Q: What does PET-OMat-S (machine-learned potential) give for Cd2HgSSe2 [I-4m2]?
A: The elastic constant C44 is 22.69 GPa, the Poisson's ratio (Hill average) is 0.347, the longitudinal speed of sound in a polycrystal is 3.349 km/s, the transverse speed of sound in a polycrystal is 1.619 km/s and the elastic Debye temperature is 176.5 K.

Q: What does PET-MAD-S 1.6+D3(BJ) (machine-learned potential) give for 2H-SnS2 [P-3m1] (-1% biaxial strain in the (0001) plane)?
A: The energy relative to the unstrained cell is 2.428 meV/atom and the mean in-plane stress, positive in tension is -1.726 GPa.

Task: estimate the DFT-r2SCAN result for intermetallic LiGa2 [Fm-3m].
Answer: bulk modulus 42 GPa

Q: What does DFT-PBEsol give for SrCd2P2 (strontium cadmium phosphide) [P-3m1]?
A: The lowest optical phonon at the zone centre (negative if imaginary) is 71.95 cm⁻¹, the mean lattice thermal conductivity at 300 K is 4.121 W/(m K), the lattice thermal conductivity across the c axis at 300 K is 4.582 W/(m K), the lattice thermal conductivity along the c axis at 300 K is 3.199 W/(m K) and the mean lattice thermal conductivity at 300 K with a single isotope of each element is 4.225 W/(m K).

Task: estimate the DFT-PBEsol result for NaLi3S2 (sodium lithium sulfide) [Pn-3m] (remark: doubtful).
Answer: mean Grüneisen parameter at 300 K 1.384

Task: estimate the DFT-r2SCAN result for alpha-titanium [P63/mmc] (at 6 GPa).
Answer: lowest optical phonon at the zone centre (negative if imaginary) 148.0 cm⁻¹

Q: What does DFT-PBE give for wurtzite beryllium sulphide [P63mc]?
A: The volume is 15 Å³ per atom.

Q: What does DFT-r2SCAN give for TaNbC2 (tantalum niobium carbide) [P4/mmm]?
A: The energy of formation is -0.7 eV per atom.

Q: What does DFT-r2SCAN give for intermetallic NbAl2Ir [P4/mmm]?
A: The elastic constant C13 is 139.8 GPa, the elastic constant C33 is 262.7 GPa, the elastic constant C44 is 114.9 GPa, the Drude plasma energy (mean over directions) is 5.500 eV, the Drude plasma energy (in the basal plane) is 6.175 eV and the Drude plasma energy (along c) is 3.807 eV.

Q: What does LAK give for CaPbTe2 [P4/mmm] (remark: doubtful)?
A: The energy of mixing from CaTe and PbTe in the Fm-3m structure is 17.77 meV/atom.

Task: estimate the DFT-HSE06 result for TiSiC2 [P-4m2].
Answer: calculated smallest direct gap 1.636 eV

Task: estimate the DFT-PBEsol result for 211 MAX phase vanadium aluminum carbide.
Answer: density of states within about 0.2 eV of the Fermi level 0.548 states/eV per atom